Simulation summary

compound, system, theory, remark, "log10 k_fwd (k_fwd in s⁻¹, adsorbed reactant) at 250 °C"
bare (111) face of copper, "reaction HfCp(OMe)3 → Hf(OMe)3* + C5H5* (HfCp(OMe)3 = (cyclopentadienyl)trimethoxohafnium) at a full inhibitor layer of butanethiol (bound by BuSH → C4H9S* + ½ H2; 6.1 per nm²), 1.48 nm² surface unit cell, gas-phase pressure of 10 Pa", transition-state theory on rev-vdW-DF2//r2SCAN+rVV10, "not checked against measurements; a structure isn't fully relaxed; a surface atom is drawn up, over an unknown barrier; from a constrained structure, not a true saddle; its electronic state is in doubt; with estimated vibrations", -28.5